formula	system	theory	remark	transition level above valence band of amorphous In2O3 (+4/+3) [eV]
an O vacancy with added NH near the interface of amorphous HfO2 on amorphous In2O3	2.4 Å into the amorphous In2O3 from interface 1	r²SCAN	one site in one model; a metastable level in HSE06; the glass itself may hold the carrier; the passivant doesn't stay bonded at the defect; includes a wider rearrangement of the stack; the same calculation in HSE06 missed its lab check	0.67